DFT results

## (411) twin boundary in rutile TiO2
DFT (r2SCAN) results
remark: from thin grains and few k-points, so it can be tenths of an eV off; the two grains' band edges are offset, which narrows the gap; may depend on the cell's size; a lower structure may exist; the boundary is a wide layer
highest occupied state energy referenced to the bulk valence-band maximum: -0.24 eV
lowest unoccupied state energy referenced to the bulk conduction-band minimum: 0.13 eV

## As$_{2}$Ni$_{4}$Sc [P4$_{2}$/mnm], r2SCAN-relaxed structure
DFT (r2SCAN) results
(ρ₀λ)_a, constant mean free path: 24.1 ×10⁻¹⁶ Ω m²
product of bulk resistivity and electron mean free path for current along c, with constant mean free path: 10.5 ×10⁻¹⁶ Ω m²
ρ×λ figure of merit (constant mean free path, from the isotropic average of the conductivity tensor): 16.9 ×10⁻¹⁶ Ω m²

## (0001)-oriented β-Si$_{3}$N$_{4}$ with surface concentrations of 6.0 × 10¹⁴ NH$_{2}$/cm² and 6.0 × 10¹⁴ NH/cm², surface N atom (bonded to H and Si, and to Zr of the adsorbate; accepting an H bond from N, donating an H bond to N; 0.1 Å above the adsorbate-free surface's top heavy atom) beside the adsorbed product of the step N-H* + ZrCp(NMe2)3 → N-Zr(C5H5)(NMe2)2* + HNMe2, 0.67 nm⁻² coverage
r²SCAN ΔSCF on r²SCAN+rVV10 geometries results
remark: its lab check passed, but had no case like this; the product may have lower forms
N 1s binding energy (referenced to the vacuum level of the adsorbate-free surface, calibrated to one measured line): 400.24 eV
XPS chemical shift of N 1s from the substrate component: -0.18 eV
N 1s BE shift from the substrate line (initial-state part only): -0.07 eV
relaxation contribution to the N 1s chemical shift with respect to the substrate peak: -0.11 eV

## gas-phase reaction WCl5 + cyclo[OSiH2OSiH2OSiH2] → W(OSiH2OSiH2OSiH2Cl)Cl4, second reactant: a molecular model of a siloxane ring of three Si; surface modeled: silica
ωB97M-V//ωB97X-D3(BJ) results
Eckart tunneling coefficient of the highest-lying transition state at 100 °C: 1
Eckart tunneling coefficient of the highest-lying transition state at 200 °C: 1
Eckart tunneling coefficient of the highest-lying transition state at 300 °C: 1
Eckart tunneling coefficient of the highest-lying transition state at 400 °C: 1

## gas-phase reaction cyclo[CH2CH2CH2CHCH] → CpH + H2
ωB97M-V//PBE0-D3(BJ) results
remark: not checked against measurements
ΔH$_{r}$(T = 298 K): 104.1 kJ/mol

## reaction Ir(EtCp)(chd)* → Ir(cyclo[C(CHCH3)CHCHCHCH])(chd)* + H* on Ir(211) precovered with 7.7 O per nm², 1.82 nm² cell, chd: 1,3-cyclohexadiene
harmonic transition-state theory on RPBE//rev-vdW-DF2 results
remark: DFT didn't follow the whole path; may be too fast, as any rise to the separated fragments isn't counted
log10 k$_{fwd}$ (s⁻¹) at 200 °C: -19.0
log10 k$_{fwd}$ (s⁻¹) at 300 °C: -13.9
log10 k$_{fwd}$ (s⁻¹) at 400 °C: -10.3
log10 of the unblocked reaction probability per gas-surface encounter at 300 °C (no blocking by the layer): -32.5

## fluorinated α-Al2O3(1-102), with 8.2 terminal F and 8.2 bridging F per nm², band of the Al-F stretch of F bonded to Al (the lower in wavenumber of 2 such; 9 modes per cell), simulation cell of 1.2 nm²
DFT (PBEsol) results
remark: not checked against measurements; rough, from few k-points
IR intensity per cell summed over both in-plane directions: 100 km/mol

## an adlayer of acac on Si-terminated CoSi2(111), 1.49 nm² cell, acac: acetylacetonate
rev-vdW-DF2 results
work function at a coverage of 0.7 per nm²: 4.17 eV
average net Bader charge on each adsorbate at 0.7 nm^-2: -1.00 e
work function at a coverage of 1.3 per nm²: 3.50 eV
average net Bader charge on each adsorbate at 1.3 nm^-2: -1.04 e
work function at a coverage of 2.0 per nm²: 3.21 eV
average net Bader charge on each adsorbate at 2.0 nm^-2: -1.10 e

## rutile TiO$_{2}$ supercell (24 formula units) containing 1 oxygen vacancy and 2 Ga substituting for Ti, lowest arrangement found, stress-free, space group Amm2, the ideal rutile cell's axes a ≤ b
DFT-LDA results
remark: not checked against measurements; undoped rutile TiO2 comes out much too soft; includes local shifts around the defects
site-averaged Ti polar displacement δ$_{a}$: 0.015 Å
mean polar off-centring of titanium along the b axis: 0.015 Å
average polar displacement of Ti along c: 0.000 Å

## Si-substituted GaAs (F-43m, 1.56% Si occupancy on the Ga site, 3.4×10²⁰ cm⁻³), neutral dopants in a periodic supercell, undoped r2SCAN lattice parameters, without SOC
LAK on r²SCAN geometries results
remark: not checked against measurements
v$_{doped}$/v$_{undoped}$ (band velocity at the Fermi surface, supercell folding corrected): 0.99
unfolded spectral weight at the Fermi wave vector k$_{F}$: 97 %
contribution of silicon orbitals to the band on the Fermi surface (FS): 5.8 %
projection of the pristine host band onto the atom the dopant replaces, at the Fermi surface: 0.9 %

## the aqueous equilibrium [Zr(C2H4NO2)(OH)3(H2O)] + C2H5NO2 ⇌ [Zr(C2H4NO2)2(OH)2(H2O)] + H2O, ligand, in any protonation state: glycinate
DLPNO-CCSD(T)/CBS//B3LYP-D4 plus ωB97M-V/SMD solvation with no outer waters results
remark: not checked against measurements, and ωB97M-V/SMD's mean absolute error on binding constants is 8.1 log units
log_10 K (25 °C): 3.8

## amorphous In-Ga-Zn oxide (In:Ga:Zn = 2:2:1), Ga atom (bonded to 4 O; 3.08 Å from the defect) at interstitial H (charge -1; as H on metal; nearest metals Zn at 1.7 Å, Ga at 1.7 Å, Ga at 3.1 Å, Ga at 3.4 Å and Zn at 3.5 Å)
DFT (r2SCAN) results
remark: not checked against measurements; a learned potential made the glass; usually not the lowest form at this charge; without the cell's charged background, about 0.2 eV higher per unit of positive charge; with the core hole its sign may differ
ΔE$_{B}$(Ga 1s, initial state) with respect to the pristine-film Ga average: -0.14 eV
change in the atom's initial-state Ga 1s binding energy on introducing the defect: 0.09 eV

## hydroxylated monoclinic HfO2(-111), with 2.3 terminal OH and 2.3 bridging OH per nm², band of the C-N stretch of NH bonded to C and Hf (mixed with the bend of CH bonded to two C; one mode per cell) at the reacting site after the step OH* + aniline → NHPh* + H2O, 1.3 nm² cell
r²SCAN+rVV10 results
remark: such values missed their lab check in r2SCAN+rVV10; the product may have lower forms
harmonic vibrational frequency: 1279 cm⁻¹
harmonic wavenumber with deuterium substituted for hydrogen: 1216 cm⁻¹

## the reaction AlCl* → Al* + Cl* on Cu(111)
harmonic transition-state theory on optB88-vdW//rev-vdW-DF2 results
remark: the same calculation in rev-vdW-DF2 missed its lab check on barriers
log10 k$_{fwd}$ (s⁻¹) at 200 °C: 2.5
log10 k$_{fwd}$ (s⁻¹) at 300 °C: 4.2
log10 k$_{fwd}$ (s⁻¹) at 400 °C: 5.5
base-10 logarithm of the per-site reverse rate constant in s⁻¹ at 300 °C and unit coverages: 12.4
log10 of the reactive uptake coefficient per gas-surface collision at T = 300 °C: 0.0

## HfCp(NMe2)3 adsorbed on bare Rh(111), coverage 1.01 per nm², intact
rev-vdW-DF2 results
shortest bond from adsorbate N to surface Rh: 2.16 Å

## amorphous InGaZnO_x (In/Ga/Zn molar ratio 3/1/1), O atom (bonded to 1 In and 2 Ga; to 1 In, 1 Ga and 1 Zn without the defect; 2.66 Å from the defect) at an O vacancy holding two H (charge 0; as two H on metals; the missing O was bonded to 2 In and 2 Zn; nearest metals Zn at 1.9 Å, In at 2.2 Å, Zn at 2.5 Å, In at 2.5 Å and Zn at 3.0 Å)
HSE06 on r²SCAN geometries results
remark: such values missed their lab check; a learned potential made the glass
¹⁷O QCC (C_Q): 5.80 MHz